According to r²SCAN, intermetallic Ca₂Au₂Al (C2/c) has a free-carrier plasma frequency of 4.29 eV, a v_F,rms of 5.52 ×10⁵ m/s, a resistivity–mean free path product (ρλ) of 16.0 ×10⁻¹⁶ Ω m², a plasma frequency along the direction where it is lowest of 3.37 eV, a largest principal plasma frequency of 5.44 eV and a ρλ product along the best axis of 10.2 ×10⁻¹⁶ Ω m².
According to r²SCAN, Sc₁₀In₃Te₃ (scandium indium telluride) (P6̄2m) has a free-carrier plasma frequency of 1.46 eV, a v_F,rms of 2.02 ×10⁵ m/s, a resistivity–mean free path product (ρλ) of 51.1 ×10⁻¹⁶ Ω m², a plasma frequency along the direction where it is lowest of 1.25 eV, a largest principal plasma frequency of 1.80 eV and a ρλ product along the best axis of 34.6 ×10⁻¹⁶ Ω m².
According to r²SCAN, ZrMo3B2C2 (Amm2) has a free-carrier plasma frequency of 4.37 eV, a v_F,rms of 5.04 ×10⁵ m/s, a resistivity–mean free path product (ρλ) of 13.8 ×10⁻¹⁶ Ω m², a plasma frequency along the direction where it is lowest of 2.36 eV, a largest principal plasma frequency of 5.10 eV and a ρλ product along the best axis of 10.2 ×10⁻¹⁶ Ω m².
According to r²SCAN, intermetallic V₅Mo (C2/m) has a free-carrier plasma frequency of 4.24 eV, a v_F,rms of 2.93 ×10⁵ m/s, a resistivity–mean free path product (ρλ) of 8.87 ×10⁻¹⁶ Ω m², a plasma frequency along the direction where it is lowest of 3.76 eV, a largest principal plasma frequency of 4.78 eV and a ρλ product along the best axis of 7.37 ×10⁻¹⁶ Ω m².
According to r²SCAN, intermetallic TiNiRuZn (Pmmm) has a free-carrier plasma frequency of 2.79 eV, a v_F,rms of 4.44 ×10⁵ m/s, a resistivity–mean free path product (ρλ) of 30.1 ×10⁻¹⁶ Ω m², a plasma frequency along the direction where it is lowest of 2.45 eV, a largest principal plasma frequency of 3.34 eV and a ρλ product along the best axis of 22.1 ×10⁻¹⁶ Ω m².
According to r²SCAN, ScHfCuZn (P4mm) has a free-carrier plasma frequency of 3.48 eV, a v_F,rms of 3.19 ×10⁵ m/s, a resistivity–mean free path product (ρλ) of 14.4 ×10⁻¹⁶ Ω m², a plasma frequency along the direction where it is lowest of 3.28 eV, a largest principal plasma frequency of 3.86 eV and a ρλ product along the best axis of 11.2 ×10⁻¹⁶ Ω m².
At the r²SCAN level, TlCu₂S₂ (thallium copper sulfide) (I4/mmm) shows a free-carrier plasma frequency of 2.92 eV, a v_F,rms of 3.55 ×10⁵ m/s, a resistivity–mean free path product (ρλ) of 21.2 ×10⁻¹⁶ Ω m², a plasma frequency along the direction where it is lowest of 1.85 eV, a largest principal plasma frequency of 3.33 eV and a ρλ product along the best axis of 16.2 ×10⁻¹⁶ Ω m².
At the r²SCAN level, intermetallic Hf₂Pt₉Bi (P4/mmm) shows a free-carrier plasma frequency of 2.30 eV, a v_F,rms of 3.49 ×10⁵ m/s, a resistivity–mean free path product (ρλ) of 34.6 ×10⁻¹⁶ Ω m², a plasma frequency along the direction where it is lowest of 1.67 eV, a largest principal plasma frequency of 2.55 eV and a ρλ product along the best axis of 27.9 ×10⁻¹⁶ Ω m².
At the r²SCAN level, Ti6O (Cmmm) shows a free-carrier plasma frequency of 3.06 eV, a v_F,rms of 2.78 ×10⁵ m/s, a resistivity–mean free path product (ρλ) of 15.5 ×10⁻¹⁶ Ω m², a plasma frequency along the direction where it is lowest of 1.82 eV, a largest principal plasma frequency of 3.75 eV and a ρλ product along the best axis of 11.0 ×10⁻¹⁶ Ω m².
At the r²SCAN level, Sr₂AuGe (strontium gold germanide) (P2₁/m) shows a free-carrier plasma frequency of 2.46 eV, a v_F,rms of 3.49 ×10⁵ m/s, a resistivity–mean free path product (ρλ) of 30.2 ×10⁻¹⁶ Ω m², a plasma frequency along the direction where it is lowest of 1.44 eV, a largest principal plasma frequency of 3.42 eV and a ρλ product along the best axis of 16.4 ×10⁻¹⁶ Ω m².
According to r²SCAN, Ra₅HO₄ (C2/m) has a free-carrier plasma frequency of 2.51 eV, a v_F,rms of 4.70 ×10⁵ m/s, a resistivity–mean free path product (ρλ) of 37.8 ×10⁻¹⁶ Ω m², a plasma frequency along the direction where it is lowest of 2.23 eV, a largest principal plasma frequency of 2.78 eV and a ρλ product along the best axis of 31.5 ×10⁻¹⁶ Ω m².
At the r²SCAN level, intermetallic Ni₅Zn₆ (Immm) shows a free-carrier plasma frequency of 4.89 eV, a v_F,rms of 4.99 ×10⁵ m/s, a resistivity–mean free path product (ρλ) of 11.6 ×10⁻¹⁶ Ω m², a plasma frequency along the direction where it is lowest of 4.31 eV, a largest principal plasma frequency of 5.46 eV and a ρλ product along the best axis of 9.43 ×10⁻¹⁶ Ω m².
At the r²SCAN level, intermetallic Cr₄Ni (Fmmm) shows a free-carrier plasma frequency of 2.58 eV, a v_F,rms of 2.35 ×10⁵ m/s, a resistivity–mean free path product (ρλ) of 20.1 ×10⁻¹⁶ Ω m², a plasma frequency along the direction where it is lowest of 2.08 eV, a largest principal plasma frequency of 3.08 eV and a ρλ product along the best axis of 13.6 ×10⁻¹⁶ Ω m².
According to r²SCAN, quaternary Heusler TaFeCoAl has a free-carrier plasma frequency of 3.76 eV, a v_F,rms of 5.23 ×10⁵ m/s and a resistivity–mean free path product (ρλ) of 18.5 ×10⁻¹⁶ Ω m².
According to r²SCAN, intermetallic Cu₃Ga (Pm3̄m) has a free-carrier plasma frequency of 9.16 eV, a v_F,rms of 11.9 ×10⁵ m/s and a resistivity–mean free path product (ρλ) of 7.06 ×10⁻¹⁶ Ω m².
At the r²SCAN level, intermetallic Pd₃CuGa₂ (Ibam) shows a free-carrier plasma frequency of 5.18 eV, a v_F,rms of 7.50 ×10⁵ m/s, a resistivity–mean free path product (ρλ) of 14.4 ×10⁻¹⁶ Ω m², a plasma frequency along the direction where it is lowest of 4.78 eV, a largest principal plasma frequency of 5.42 eV and a ρλ product along the best axis of 13.7 ×10⁻¹⁶ Ω m².